Computed values

A (100)-oriented surface of orthorhombic ordered CrP0.5As0.5 (space group Pmn21, No. 31) (7.8 Å thin film) was studied in PBE (remark: doubtful), where its E_vac − E_F equals 4.25 eV.
Within PBE, a (11-20)-oriented surface of L11 PtAg (6.9 Å thin film) (remark: doubtful: it includes the strain energy of another functional's geometry) is found to have a surface energy of 1.62 J m⁻².
Within GFN1-xTB (tight binding), In4AsP3 (space group P-43m) is found to have a V/N of 26.9 A^3/atom.
Within HSE06+D3(BJ), a (010)-oriented surface of monoclinic PbZnO2 (space group P21/m, No. 11) (9.2 Å thin film) (remark: doubtful: the cells may differ in a second way, such as a distortion that only some of them made, so their differences needn't come from the stated change) is found to have a calculated energy gap of 3.57 eV.
Within PET-MAD-S 1.6 (machine-learned potential), HfZr2TiN4 (space group Pmm2) is found to have a Hill-averaged shear modulus G_H of 135.6 GPa and a Young's modulus E in the Hill approximation of 337.1 GPa.
Within LDA, trigonal CuZnO2 (space group P3m1, No. 156) is found to have an enthalpy of formation of -1.08 eV per atom.
A (100)-oriented surface of orthorhombic ordered Si0.5Ge0.5 (space group Pmma, No. 51) (d_slab = 9.9 Å, hydrogen termination) was studied in PBE, where its excess energy per unit surface area vs. the bulk and free H2 molecules equals 0.229 J m⁻².
Within RPBE, the neutral point defect Ge_Sn in trigonal ordered Ge0.875Sn0.125 (space group P3m1, No. 156) (Sn-rich chemical potentials, 32 atoms per supercell, biaxial ε_∥ = +3% in (0001)) is found to have an E_f of -0.09 eV.
Within r2SCAN, the point defect Fe_Cr in tetragonal TiCrN2 (space group P4/mmm, No. 123) (1/8 substitution) is found to have an energy of substitution of 0.99 eV.
monoclinic BaSrCa4F12 (space group C2/m, No. 12) was studied in PBE, where its ρ equals 3.649 g/cm³, its average distance from each atom to its closest neighbor equals 2.419 Å, its a equals 7.010 Å, its b-axis lattice constant equals 12.03 Å, its lattice parameter c equals 7.019 Å and its angle β between the conventional lattice vectors a and c equals 109.5 degrees.
The point defect Sb_Ge (site 1 of 3) in triclinic SnSi5C3Ge3 (space group P1, No. 1) (1/6 substitution) was studied in r2SCAN, where its a equals 3.600 Å, its b-axis lattice constant equals 6.252 Å, its lattice parameter c equals 9.553 Å, its mean dopant–neighbour distance over the 4 closest atoms equals 2.493 Å and its volume change per atom equals 2.366 %.
orthorhombic TaWCN (space group Pmm2, No. 25) was studied in LDA, where its density of electronic states g(E) within roughly 0.4 eV on either side of the Fermi level equals 0.105 states/eV per atom.
Within GFN1-xTB (tight binding), rhombohedral ordered Sn0.5Ge0.5 (space group R3m, No. 160) is found to have a V/N of 28.7 A^3/atom.
A (110) film of AlN (about 11 Å thick, with In for the outermost Al) was studied in PW91, where its electron affinity χ equals 3.95 eV.
tetragonal ordered Sn0.25Si0.25Ge0.5 (space group P-4m2, No. 115) was studied in PBE, where its compression modulus equals 57 GPa.
The point defect Pt_Ag in tetragonal Ta2AgAl5 (space group P4/mmm, No. 123) (1/4 substitution) was studied in PBE, where its density of electronic states g(E) within roughly 0.4 eV on either side of the Fermi level equals 0.469 states/eV per atom.
A (11-20)-oriented surface of rhombohedral ordered Ga0.5Al1.5O3 (space group R-3, No. 148) (9.7 Å thin film) was studied in r2SCAN, where its valence band maximum below the vacuum level equals 7.75 eV.
A (10-10)-oriented surface of wurtzite lithium iodide (15.8 Å thin film) was studied in PBE, where its valence band maximum below the vacuum level equals 6.57 eV. When LiI (Fm-3m) is measured, the ionisation energy is 7.3 eV (photoemission threshold).
The (010) surface of WMo3N2 (space group Imm2) (4.2 Å film) was studied in PET-MAD-S 1.6 (machine-learned potential), where its surface energy equals 2.21 J m⁻².
A (110)-oriented surface of zinc blende gallium phosphide (5.8 Å thin film) was studied in PBE+D3(BJ), where its valence band maximum below the vacuum level equals 5.37 eV. In experiments on the (110) surface of GaP (F-43m), the ionisation energy is 5.98 eV (single crystal, (110) face, 1x1 surface).
The neutral point defect v_Si (site 2 of 3) in trigonal PbSiC2 (space group P3m1, No. 156) (36-atom supercell, elemental reference states) was studied in PBEsol, where its E_f equals 6.25 eV.
Within PBE, a (110)-oriented surface of cubic LiCa2Mg (space group Fm-3m, No. 225) (5.6 Å thin film) is found to have a surface energy of 0.50 J m⁻².
The point defect Al_Si (6-fold site) in orthorhombic ordered Sn0.25Si0.75O2 (space group Immm, No. 71) (1/12 substitution) was studied in r2SCAN, where its calculated max. energy gap near E_F equals 4.549 eV and its calculated energy of the lowest unoccupied state relative to the highest occupied state equals 0.000 eV.
hexagonal TiCoSi (space group P-62m, No. 189) was studied in PBE, where its density of electronic states g(E) within roughly 0.2 eV on either side of the Fermi level equals 0.750 states/eV per atom.
Ge3C (space group R3m) was studied in PBEsol (remark: doubtful: it includes the strain energy of another functional's geometry), where its enthalpy of formation equals 0.57 eV per atom.
Within SevenNet-0 (machine-learned potential), cubic ordered SnSe0.75S0.25 (space group Pm-3m, No. 221) is found to have a V/N of 27.1 A^3/atom.
The (11-20) surface of MgZnO2 (space group P3m1) (6.6 Å film) was studied in PBE, where its electron affinity χ equals 3.58 eV.
Within PBEsol, monoclinic ordered In0.4Ga0.2Al0.4Sb (space group Cm, No. 8) (remark: doubtful: it includes the strain energy of another functional's geometry) is found to have an enthalpy of formation of -0.09 eV per atom.
Within r2SCAN, a (11-20)-oriented surface of trigonal AlGa2As3 (space group P3m1, No. 156) (10.0 Å thin film) is found to have an average distance from each atom to its closest neighbor of 2.437 Å, an extent of the slab's atomic coordinates along the surface normal of 8.480 Å and a smallest interatomic separation of 2.416 Å.
Sn2PbGeSi4O16 (space group Cm) was studied in PBEsol, where its enthalpy of formation equals -2.05 eV per atom.
A (001)-oriented surface of orthorhombic ordered W0.5Mo0.5 (space group Imma, No. 74) (13.3 Å thin film) was studied in r2SCAN, where its density of electronic states g(E) within roughly 0.2 eV on either side of the Fermi level equals 0.610 states/eV per atom.
A (10-10) film of GaSb (about 11 Å thick, with As for the outermost Sb) was studied in PBE, where its valence band maximum below the vacuum level equals 4.77 eV.